Simulation summary

cinnabar-type HgO, neutral Hg interstitial, 24-atom simulation cell by HSE06@PBE (remark: doubtful) -> computed widest DOS gap near the Fermi level E$_{F}$ 0.587 eV; vs lab value: undoped HgO (montroydite, Pnma): band gap = 1.9 eV
ordered Mg$_{0.5}$Hg$_{0.5}$Te$_{0.25}$Se$_{0.75}$ [R3m, no. 160], Se-site P (site 2 of 3), 1 of 12 replaced by GGA-PBEsol -> cell length a 4.332 angstrom, unit cell dimension c 42.48 angstrom, mean dopant-site bond length (CN = 4) 2.470 angstrom, change in average atomic volume -1.031 %
TaMoCN [P-6m2, no. 187], (11-20) surface, thickness t = 7.2 Å by PET-OMAD-S (machine-learned potential) -> γ$_{surf}$ 1.45 J/m^2
MoSeTe [P6$_{3}$mc, no. 186], neutral vacancy on the Mo sublattice, 24-atom supercell, referenced to the pure elements by LDA (remark: doubtful: it includes the strain energy of another functional's geometry) -> formation enthalpy 3.74 eV
C [Fd-3m, no. 227], substitutional Si, 1 of 54 replaced by SevenNet-l3i5 (machine-learned potential) -> energy of substitution 4.98 eV
Y$_{2}$PCl$_{3}$ [P4/mmm, no. 123] by r²SCAN -> cell length a 5.534 angstrom, unit cell dimension c 5.284 angstrom
SrHfO3 [P4/mbm] by optB88-vdW (remark: doubtful: it includes the strain energy of another functional's geometry) -> E$_{form}$ -3.74 eV per atom; vs lab value: SrHfO3 (monoclinic): formation enthalpy = -1783.6 kJ/mol, or -3.6972 eV/atom (298 K)
GeSi5 [P3m1], (11-20) surface, 3.9 Å film, hydrogen-capped by LDA -> ionization potential 5.01 eV
B$_{2}$PN [P-4m2, no. 115], P-site Se, 1 of 8 replaced by GGA-PBEsol (remark: doubtful: it includes the strain energy of another functional's geometry) -> energy of substitution 2.55 eV
NbS2 [P63mc], sheet, 2 layers by GGA-PBEsol -> computed E$_{gap}$ 0.00 eV; vs lab value: bulk NbS2 (2H, P63/mmc): band gap = 0 eV (a metal, no gap)
SnPtSe4 [C2/c], sheet, 1 layer by PBE+D3(BJ) -> average nearest-neighbor distance ⟨d$_{NN}$⟩ 2.549 angstrom, thickness d from the bottommost to the topmost atom 3.039 angstrom, cell length a 6.487 angstrom, b 7.518 angstrom
Cd$_{5}$HgS$_{6}$ [Pm, no. 6] by GGA-PBEsol -> mean atomic volume 24.9 Å^3/atom
LaIrSi$_{3}$ [I4mm, no. 107], (100) surface, thickness t = 8.6 Å by GGA-PBE -> vacuum work function 4.03 eV
CaGa$_{2}$GeTe [P6$_{3}$mc, no. 186] by GGA-PBE -> D(E) averaged from about 0.4 eV below to about 0.4 eV above E$_{F}$ 0.097 states/eV per atom
VSeTe [P-3m1, no. 164] by rev-vdW-DF2 -> mean atomic volume 22.8 Å^3/atom
Sc$_{2}$AlN$_{3}$, (001) surface slab, about 13 Å thick, with indium in place of the outermost scandium by AM05 -> E$_{vac}$ − E$_{CBM}$ 3.04 eV